Computed values

Calculations on HfNbO4 in P21/c, monoclinic with r2SCAN yield a bulk over shear modulus of 2.69, a longitudinal sound speed of 6.82 km/s, a transverse sound speed of 3.40 km/s, a mean sound speed of 3.81 km/s, a Debye temperature of 491 K and a minimum lattice thermal conductivity of 1.4 W/(m K). Calculations on BiNiIn2O6 in R3, rhombohedral with r2SCAN+U yield a calculated band gap of 0.00 eV. With r2SCAN+rVV10, we obtain for Ba2MnS3 in Cmcm, orthorhombic an electron effective mass of 0.61 m_e. Calculations on LiSr3RuO6 in R-3c with r2SCAN yield an electron density of states mass of 10 m_e, an effective density of conduction states at 300 K of 8.4e+20 per cm³, a distance to the next conduction band of its spin of 0.00 eV, a hole mass of 9.0 m_e, a hole density of states mass of 18 m_e and an effective density of valence states at 300 K of 1.9e+21 per cm³.